With DFT (r2SCAN), we obtain for the AsC2GeZr4(11-20) surface [No. 187] (5.0 Å film) a mean distance to the nearest neighbour of 2.325 Å, a distance between the film's outermost nuclei of 4.178 Å and a shortest distance between two atoms of 2.167 Å.